Simulation summary

interstitial O near the interface of amorphous HfO2 on amorphous In2O3, 5.0 Å into the amorphous In2O3 from interface 2, bonded to 2 In + 1 O at charge +2, bonded to 3 In at charge -2 | HISS (remark: one site in one model; shallow levels aren't counted; includes a wider rearrangement of the stack; the defect moves or rebonds away from this site; its depth differs with its charge) | energetically favored charge state with the Fermi level at the top of the valence band of amorphous In2O3 2 e | stable defect charge for the Fermi level at the bottom of the conduction band of amorphous In2O3 -2 e